We ran DFT (PBEsol) on the (010) surface of indium aluminum phosphide InAlP2 (Cm, #8) (slab thickness = 6.0 Å) and found that its surface energy is 0.8 J/m².
We ran DFT (PBE) on the scandium aluminum indium nitride Sc6Al3InN10 (Amm2, #38) and found that its mean electron effective mass is 0.27 electron masses.
When gold (Im-3m, #229) is calculated with DFT (PBE), the mean Fermi velocity is 16.90 10⁵ m/s.
When MoSi2-type Ti2Zn (001) (slab thickness = 10.7 Å) is calculated with r2SCAN meta-GGA (remark: doubtful: it includes the strain energy of another functional's geometry), the surface energy is 2.5 J/m².
We ran DFT (PBE) on the (11-20) surface of In3PAs2 (P3m1) (8.6 Å film) and found that its surface energy is 0.5 J/m².
When a Sb(As) center (next to 3 Hf and 6 Ru) in Hf3Ru3As2P (P3, #143) (substituted fraction x = 1/6) is calculated with DFT (PBEsol), the lattice constant a is 6.462 Å, the lattice constant c is 3.918 Å, the mean distance from the doped site to its 9 nearest neighbours is 2.687 Å and the change in volume per atom is 1.808 %.
We ran DFT-LDA on a sheet of WSSe (Cm) (2 layers) (remark: doubtful) and found that its ionization potential is 5.6 eV.
When a Br(Se) center in Cd2SSe (R-3m, #166) (25% Br doping) is calculated with DFT (PBEsol) (remark: doubtful), the density of states within about 0.4 eV of the Fermi level is 0.095 states/eV per atom.
We ran SevenNet-0 (machine-learned potential) on a V(O)^0 center (4-fold site) in polar orthorhombic zirconia (24-atom supercell, O-rich conditions) and found that its formation energy is 6.1 eV.
We ran DFT-LDA on AlCu intermetallic (P-6m2, #187) and found that its density of states within about 0.2 eV of the Fermi level is 0.243 states/eV per atom and its mean Fermi velocity is 8.352 10⁵ m/s.
When a V(Bi)^0 center in C15 Au2Bi (24-atom supercell, Bi-rich conditions) is calculated with DFT (PBE) (remark: doubtful), the formation energy is 0.9 eV.
We ran r2SCAN meta-GGA on bismuth manganite (R3c, #161) and found that its density of states within about 0.4 eV of the Fermi level is 0.124 states/eV per atom, its spin polarisation near the Fermi level is 100 % and its largest spin moment on one atom is 3.779 μB. In the lab, BiMnO3 (monoclinic perovskite, C2) shows an ordered moment of 3.2 μB (for Mn, 20 K, neutron powder diffraction).
We ran DFT (PBE) on a Zn(Ga) center (site 2 of 3) in ZrGa2 intermetallic (Cmmm, #65) (6.25% Zn doping) and found that its lattice constant a is 4.004 Å, its lattice constant b is 12.97 Å, its lattice constant c is 4.154 Å, its mean distance from the doped site to its 12 nearest neighbours is 2.911 Å and its change in volume per atom is -0.237 %.
When the tungsten molybdenum telluride WMoTe4 (Cm, #8) is calculated with PBE+D3(BJ), the formation energy is -0.2 eV per atom.
When a neutral Li interstitial in GeSi3O8 (Cmmm) (24-atom cell, from the pure elements) is calculated with DFT-LDA (remark: doubtful: it includes the strain energy of another functional's geometry), the formation energy is 2.4 eV.
We ran PBE+D3(BJ)+SOC on SrLa2In intermetallic (Fm-3m, #225) and found that its density of states within about 0.4 eV of the Fermi level is 1.137 states/eV per atom.
When a Se(W)^0 center (site 1 of 3) in W3MoS4Se4 (Pm, #6) (24-atom simulation cell, with respect to the elemental phases) is calculated with DFT-LDA (remark: doubtful: it includes the strain energy of another functional's geometry), the formation energy is 5.7 eV.
We ran DFT (PBE) on Na3LiTa2Nb2O12 (Cm) and found that its formation energy is -2.5 eV per atom.
We ran DFT (PBEsol) on the (001) surface of clausthalite (lead selenide) (slab thickness = 6.1 Å) and found that its electron affinity is 3.3 eV. In the lab, PbSe (Fm-3m) shows an electron affinity of 4.2 eV.
We ran DFT (PBEsol) on a Sc(Ti) center in titanium nickel silicide TiNiSi2 (P4/mmm, #123) (substituted fraction x = 1/8) and found that its density of states within about 0.4 eV of the Fermi level is 0.502 states/eV per atom.
When Hf3C2N (I4/mmm, #139) is calculated with r2SCAN meta-GGA, the density of states within about 0.4 eV of the Fermi level is 0.183 states/eV per atom.
We ran DFT-LDA on a V(Ge)^0 center (site 1 of 4) in Si3CGe2 (P3m1, #156) (supercell size: 36 atoms) and found that its net spin moment of the cell is 0.000 μB and its largest spin moment on one atom is 0.000 μB.
We ran DFT (PBEsol) on the (110) surface of WMoSi4 (Cmme) (3.9 Å film) and found that its density of states within about 0.2 eV of the Fermi level is 0.525 states/eV per atom.
When a Cd(i)^0 center in defect chalcopyrite cadmium aluminum selenide (I-4, #82) (35-atom simulation cell, with respect to the elemental phases) is calculated with DFT (PBEsol), the formation energy is 2.9 eV.
When a V(N)^0 center (next to 4 In and 2 Y) in yttrium indium nitride YInN2 (P4/mmm, #123) (32-atom simulation cell, with respect to the elemental phases) is calculated with DFT (PBEsol), the formation energy is 1.3 eV.
When a Ga(Se)^0 center (3-fold site) in lacunar spinel GaTa4Se8 (26-atom simulation cell, with respect to the elemental phases) is calculated with DFT (PBE) (remark: doubtful: it includes the strain energy of another functional's geometry), the formation energy is 2.7 eV.
We ran CHGNet 0.3.0 (machine-learned potential) on the (010) surface of Ag3O4 (P21/c) (9.2 Å film) and found that its surface energy is 0.6 J/m².
When a V(Ge)^0 center (site 1 of 3) in Ge3Si5 (R3m, #160) (supercell size: 32 atoms) is calculated with DFT (PBEsol), the mean outward shift of the defect site's first shell of neighbours is -0.616 Å and the largest shift of a host atom is 2.062 Å.
When RuCoIrNiSi8 (P2/m) is calculated with DFT (PBE), the density of states within about 0.4 eV of the Fermi level is 0.354 states/eV per atom.
We ran DFT (PBE) on the hafnium vanadium silicide HfVSi4 (Amm2, #38) and found that its lattice constant a is 3.605 Å, its lattice constant b is 3.566 Å, its lattice constant c is 13.81 Å, its density is 6.394 g/cm³, its mean distance to the nearest neighbour is 2.520 Å and its shortest distance between two atoms is 2.400 Å.
We ran SevenNet-0 (machine-learned potential) on a Se(S)^0 center (site 2 of 2) in Sn6S3SeTe2 (P-1, #2) (24-atom simulation cell, with respect to the elemental phases) and found that its formation energy is 0.0 eV.
When AgTe2Se (100) (I4/mmm, #139) (slab thickness = 8.8 Å) is calculated with DFT (PBE), the mean distance to the nearest neighbour is 2.831 Å, the distance between the film's outermost nuclei is 5.812 Å and the shortest distance between two atoms is 2.745 Å.